DFT results

When Cr on Ga's site in Ga3Al2P3S3 (Pmm2) (site 2h at 0.5 0.17 0.49, in the growth that favours it most) is calculated with r²SCAN with HSE06 band edges, the formation energy (E$_{F}$ = E$_{g}$/2) is 1.29 eV.

When a Li$_{\mathrm{Cd}}$ center in ordered Mg$_{0.5}$Cd$_{0.5}$Te (Cm, monoclinic) (2a site (0.5, 0, 0.5), most favorable growth conditions for the defect) is calculated with r²SCAN+rVV10 with HSE06 band edges (remark: further charges may be stable), the formation energy (E$_{F}$ = E$_{g}$/2) is 0.21 eV.